{"compound": "rutile TiO2/GeO2 (001) superlattice", "system": "sublayers of 2 and 1 cation planes, respectively, stress-free P21/c structure", "method": "DFT (PBEsol)", "remark": "not checked against measurements", "min. optical phonon freq. at Γ (36 atoms/cell, no NAC) [cm⁻¹]": 59, "highest optical phonon frequency at q = 0 (36-atom cell, no non-analytical correction) [cm⁻¹]": 793}
{"compound": "rutile phase of TiO2", "system": "biaxially strained (111) film, ε = +2%, space group C2", "method": "DFT (PBEsol)", "remark": "not checked against measurements; functionals give different space groups", "min. optical phonon freq. at Γ (24 atoms/cell, no NAC) [cm⁻¹]": 32, "highest optical phonon frequency at q = 0 (24-atom cell, no non-analytical correction) [cm⁻¹]": 775}
{"compound": "perovskite KTaO3", "system": "(001) film at 0% biaxial strain, space group Pm-3m", "method": "DFT (PBEsol)", "remark": "not checked against measurements", "min. optical phonon freq. at Γ (20 atoms/cell, no NAC) [cm⁻¹]": 56, "highest optical phonon frequency at q = 0 (20-atom cell, no non-analytical correction) [cm⁻¹]": 920}
{"compound": "a (001) superlattice of anatase TiO2 and ZrO2", "system": "3 and 1 cation planes in turn, stress-free, space group C2", "method": "DFT (PBEsol)", "remark": "not checked against measurements", "min. optical phonon freq. at Γ (24 atoms/cell, no NAC) [cm⁻¹]": 31, "highest optical phonon frequency at q = 0 (24-atom cell, no non-analytical correction) [cm⁻¹]": 844}
{"compound": "perovskite SrTiO3:Ga,F (1 Ga_Ti + 1 F_O per 4 f.u.)", "system": "most stable configuration found, stress-free, Pm symmetry", "method": "DFT (PBEsol)", "remark": "not checked against measurements", "min. optical phonon freq. at Γ (20 atoms/cell, no NAC) [cm⁻¹]": 30, "highest optical phonon frequency at q = 0 (20-atom cell, no non-analytical correction) [cm⁻¹]": 815}
{"compound": "Zr-substituted perovskite SrTiO3 (2 Zr on Ti sites per 8 formula units)", "system": "one quasi-random cell, stress-free, space group Cc", "method": "DFT (PBEsol)", "remark": "not checked against measurements", "min. optical phonon freq. at Γ (40 atoms/cell, no NAC) [cm⁻¹]": 43, "highest optical phonon frequency at q = 0 (40-atom cell, no non-analytical correction) [cm⁻¹]": 821}
{"compound": "perovskite SrHfO3 supercell of 8 formula units with 2 Hf replaced by Ta and 1 Sr removed", "system": "most favorable arrangement found, P1 symmetry, no external stress", "method": "DFT (PBEsol)", "remark": "not checked against measurements", "min. optical phonon freq. at Γ (39 atoms/cell, no NAC) [cm⁻¹]": 67, "highest optical phonon frequency at q = 0 (39-atom cell, no non-analytical correction) [cm⁻¹]": 850}
{"compound": "(Mg, H) co-doped anatase TiO2 (1 Mg_Ti + 2 H_i in 16 f.u.)", "system": "most favorable arrangement found, P1 symmetry, no external stress", "method": "DFT (PBEsol)", "remark": "not checked against measurements", "min. optical phonon freq. at Γ (50 atoms/cell, no NAC) [cm⁻¹]": 72, "highest optical phonon frequency at q = 0 (50-atom cell, no non-analytical correction) [cm⁻¹]": 3334}
{"compound": "rutile TiO2 codoped with 1 Al_Ti and 1 F_O per 8 f.u.", "system": "lowest-energy configuration found, (110) film coherently strained to SnO2, space group P1", "method": "DFT (PBEsol)", "remark": "not checked against measurements", "min. optical phonon freq. at Γ (24 atoms/cell, no NAC) [cm⁻¹]": 69, "highest optical phonon frequency at q = 0 (24-atom cell, no non-analytical correction) [cm⁻¹]": 806}
{"compound": "perovskite SrTiO3 with 2 N for O and 1 O vacancy in 4 formula units", "system": "lowest arrangement found, stress-free, space group P1", "method": "DFT (PBEsol)", "remark": "not checked against measurements", "min. optical phonon freq. at Γ (19 atoms/cell, no NAC) [cm⁻¹]": 62, "highest optical phonon frequency at q = 0 (19-atom cell, no non-analytical correction) [cm⁻¹]": 976}
{"compound": "anatase polymorph of TiO2 with 4 In and 4 Sb incorporated substitutionally at Ti sites for every 8 formula units", "system": "lowest-energy arrangement identified, zero stress, space group I-4m2", "method": "DFT (PBEsol)", "remark": "not checked against measurements", "min. optical phonon freq. at Γ (24 atoms/cell, no NAC) [cm⁻¹]": 46, "highest optical phonon frequency at q = 0 (24-atom cell, no non-analytical correction) [cm⁻¹]": 758}
{"compound": "a (110) superlattice of perovskite SrTiO3 and BaZrO3", "system": "3 and 1 cation planes in turn, stress-free, space group Pmc21", "method": "DFT (PBEsol)", "remark": "not checked against measurements; its symmetry isn't settled", "min. optical phonon freq. at Γ (40 atoms/cell, no NAC) [cm⁻¹]": 23, "highest optical phonon frequency at q = 0 (40-atom cell, no non-analytical correction) [cm⁻¹]": 828}